Computed values

* orthorhombic MnFe<sub>14</sub>Ga [Cmmm, orthorhombic], neutral vacancy on the Fe sublattice (VFe) (site 6 of 6), supercell size: 32 atoms: DFT (r2SCAN) density of states within about 0.4 eV of the Fermi level 0.730 states/eV per atom, spin polarisation near the Fermi level -54.82 %, net spin moment of the cell 77.68 μB, largest spin moment on one atom 3.453 μB
* Mg3ZnGa4 [P-1]: r2SCAN+D4 density of states within about 0.4 eV of the Fermi level 0.320 states/eV per atom
* monoclinic PtNiCoSi3 [#6]: hybrid DFT (HSE06) density of states within about 0.4 eV of the Fermi level 0.160 states/eV per atom
* 1T-niobium disulfide, Li-on-Nb substitution (LiNb), substitution level 1/9: rVV10 density of states within about 0.4 eV of the Fermi level 0.425 states/eV per atom
* C15 NbCr2 [Fd-3m]: HSEsol density of states within about 0.4 eV of the Fermi level 0.664 states/eV per atom
* hexagonal Hf<sub>3</sub>RhCoCuAl<sub>3</sub> [P-6, hexagonal]: DFT (LDA) (remark: doubtful: the average over energy may be far from the value at the Fermi level itself, and can even change the other way) density of states within about 0.4 eV of the Fermi level 0.427 states/eV per atom
* rhombohedral Nb<sub>2</sub>CSb [R-3m, rhombohedral]: DFT-PBEsol density of states within about 0.4 eV of the Fermi level 0.657 states/eV per atom
* YCu3P2 [P-1], neutral Cu interstitial, 24-atom cell: hybrid DFT (HSE06) density of states within about 0.4 eV of the Fermi level 0.186 states/eV per atom
* hexagonal HfTiAsP [P6<sub>3</sub>mc, hexagonal], Te-on-P substitution (TeP), substitution level 1/8: DFT-PBEsol density of states within about 0.4 eV of the Fermi level 0.358 states/eV per atom
* hexagonal Fe<sub>3</sub>Ge, Ni-on-Fe substitution (NiFe), 16.7% Ni doping: DFT (LDA) density of states within about 0.4 eV of the Fermi level 1.014 states/eV per atom, spin polarisation near the Fermi level -34.35 %, net spin moment of the cell 10.49 μB, largest spin moment on one atom 2.128 μB
* tetragonal YZnGa<sub>2</sub> [P4/mmm, tetragonal]: r2SCAN+SOC density of states within about 0.4 eV of the Fermi level 0.319 states/eV per atom
* orthorhombic Co<sub>3</sub>Rh<sub>2</sub>NiAl<sub>6</sub> [Immm, orthorhombic]: DFT (r2SCAN) (remark: doubtful: the average over energy may be far from the value at the Fermi level itself, and can even change the other way) density of states within about 0.4 eV of the Fermi level 0.451 states/eV per atom
* Si2GeSn [Imm2]: vdW-DF2 density of states within about 0.4 eV of the Fermi level 0.056 states/eV per atom
* ZrIr2In [I4/mmm]: r2SCAN+SOC density of states within about 0.4 eV of the Fermi level 0.253 states/eV per atom
* Ba3AlSn2O9 [P-3m1], neutral Al interstitial, 30-atom cell: HSE03+SOC density of states within about 0.4 eV of the Fermi level 0.045 states/eV per atom
* cubic V<sub>3</sub>Al<sub>2</sub>C [P4<sub>1</sub>32, cubic], B-on-C substitution (B<sub>C</sub>), 25% B doping: DFT (r2SCAN) density of states within about 0.4 eV of the Fermi level 0.485 states/eV per atom